Computed values

With PET-OMat-S (machine-learned potential), we obtain for orthorhombic Ta2NbC3 in Immm, orthorhombic a GH of 173.8 GPa, a Young's modulus (Voigt–Reuss–Hill average) of 438.6 GPa, a Voigt-Reuss-Hill Poisson ratio ν_VRH of 0.262, an aggregate compressional wave velocity VP of 6.692 km s⁻¹, a polycrystalline transverse sound velocity of 3.802 km s⁻¹ and an elastic-constant Debye temperature TD of 560.9 K. Calculations on HfZrGe2O8 in I-4m2 with MACE-MPA-0+D3(BJ) (machine-learned potential) yield a GH of 78.85 GPa, a Young's modulus (Voigt–Reuss–Hill average) of 209.6 GPa, an elastic stiffness coefficient c11 of 352.3 GPa, an elastic stiffness coefficient c12 of 80.69 GPa, an elastic stiffness coefficient c13 of 142.3 GPa and an elastic stiffness coefficient c33 of 426.6 GPa. With LDA, we obtain for Zr3Te2S in R32 (remark: doubtful: differences from other cells or methods may come from unequal k-meshes, smearings or other settings) a GH of 68.99 GPa and a Young's modulus (Voigt–Reuss–Hill average) of 174.0 GPa. With rigid-ion Morse (force field), we obtain for orthorhombic Sn2SiGeO8 in Immm, orthorhombic a GH of 117.8 GPa, a Young's modulus (Voigt–Reuss–Hill average) of 304.3 GPa, a largest normal-mode wavenumber at the simulation cell's Brillouin-zone center of 961.0 cm-1, a Voigt-Reuss-Hill Poisson ratio ν_VRH of 0.292, an aggregate compressional wave velocity VP of 8.038 km s⁻¹ and a polycrystalline transverse sound velocity of 4.355 km s⁻¹.